DFT results

Q: What does the RPA on parting layers (on PBEsol's orbitals, with r²SCAN+rVV10's spacing and relaxation) give for InSiTe3 (space group P-31m, #162)?
A: The RPA exfoliation energy is 16.2 meV/Å².

Task: estimate the the RPA on parting layers (on PBEsol's orbitals, with r²SCAN+rVV10's spacing and relaxation) result for LiScBr4 (space group P2/m, #10).
Answer: RPA exfoliation energy 9.3 meV/Å²

Task: estimate the the RPA on parting layers (on PBEsol's orbitals, with r²SCAN+rVV10's spacing and relaxation) result for MgSnF4 (space group C2, #5).
Answer: RPA exfoliation energy 19.2 meV/Å²

Task: estimate the the RPA on parting layers (on PBEsol's orbitals, with r²SCAN+rVV10's spacing and relaxation) result for ScOI (space group C2/m, #12).
Answer: RPA exfoliation energy 8.6 meV/Å²